First-principles data

When an osmium-on-gallium substitution in wurtzite GaN [P6_3mc, #186] (charge 0, spin 1/2, about Cs symmetry, nucleus: Ga with 4 N at 1.93 to 1.95 Å, 3.13 Å from the atom with the most spin, mean of 2 alike) is calculated with HSE06 (remark: the isotropic part lacks core polarization), the Fermi contact term for ⁶⁹Ga is -36.5 MHz and the b(⁶⁹Ga) (axial hf term, A∥ = a + 2b) is 3.03 MHz.